DFT results

TiSnO2 [Cmc21] / r2SCAN+U+rVV10 / formation energy: -2.42 eV/atom
tetragonal K<sub>5</sub>AgS<sub>2</sub> [I4/mcm], (001) face / DFT (r2SCAN) / surface energy: 0.11 J/m2
tetragonal CsFe<sub>2</sub>P<sub>4</sub> [I4/mmm] / DFT (r2SCAN) / formation energy: -0.21 eV/atom
Y2Mg3C3 [P21/m], no spin / DFT (r2SCAN) / density: 3.26 g/cm³ / cohesive energy: 4.70 eV/atom / states at Fermi level: 0.273 per eV per atom
Mg4Se3S [R3m] / hybrid DFT (HSE06) / calculated band gap: 3.69 eV
orthorhombic TiIr<sub>2</sub>O<sub>6</sub> [Cmmm] / DFT (r2SCAN) / volume: 10.6 Å³/atom
tetragonal W<sub>4</sub>Si<sub>3</sub> [I4/mmm] / DFT (r2SCAN) / net magnetic moment: 0.00 μB/atom
tetragonal MnCoIr<sub>2</sub> [P4/mmm] / DFT (r2SCAN) / formation energy: -0.15 eV/atom
rhombohedral CaCu<sub>3</sub>TiTc<sub>3</sub>O<sub>12</sub> [R-3] / r2SCAN+U (remark: the magnetic order is undecided) / net magnetic moment: 0.00 μB/atom
monoclinic AuSbO<sub>4</sub> [C2/c] / DFT (r2SCAN) / volume: 13.1 Å³/atom
orthorhombic Ba<sub>4</sub>ZnScRuMoO<sub>12</sub> [Pmmn] / r2SCAN+U+rVV10 / bulk modulus: 155 GPa
hexagonal V<sub>6</sub>SiO<sub>8</sub> [P6<sub>3</sub>mc] / hybrid DFT (HSE06) / largest atomic moment: 2.10 μB / magnetisation: 0.00 T
SiO2 [P2/m] / DFT (r2SCAN) / net magnetic moment: 0.00 μB/atom
trigonal Os3MnLi [P-3m1] / DFT (r2SCAN) / formation energy: 0.04 eV/atom
hexagonal Hg<sub>3</sub>O<sub>2</sub>(TeO<sub>3</sub>) [P6<sub>3</sub>mc] / r2SCAN+rVV10 / formation energy: -0.56 eV/atom
SiN2O7 [P1] / r2SCAN+rVV10 (remark: the magnetic order is undecided) / largest atomic moment: 0.57 μB / magnetisation: 0.00 T
Ba5GeN2 [I4/mmm] / DFT (r2SCAN) / volume: 28.5 Å³/atom
monoclinic Mn<sub>3</sub>TiTc<sub>2</sub>O<sub>9</sub> [Cc] / r2SCAN+U / volume: 10.9 Å³/atom
monoclinic AgAs<sub>15</sub>O<sub>40</sub> [C2] / DFT (r2SCAN) / net magnetic moment: 0.00 μB/atom
monoclinic CH<sub>2</sub>ClF [P2<sub>1</sub>] / hybrid DFT (HSE06) / calculated least direct gap: 7.74 eV
tetragonal V<sub>9</sub>InSn<sub>2</sub> [P4/mmm], (101) face / DFT (r2SCAN) / work function: 3.56 eV
MnRuO3(SO4) [P-3] / HSE06+D3 (remark: the magnetic order is undecided) / largest atomic moment: 2.51 μB / magnetisation: 0.11 T
orthorhombic AgZn<sub>5</sub>C<sub>3</sub> [Pmc2<sub>1</sub>] / DFT (r2SCAN) / density: 6.55 g/cm³ / energy above competing phases: 35 meV/atom / cohesive energy: 3.66 eV/atom / states at Fermi level: 0.15 per eV per atom
triclinic AuRe<sub>3</sub>Se<sub>4</sub> [P-1] / r2SCAN+rVV10 / formation energy: -0.23 eV/atom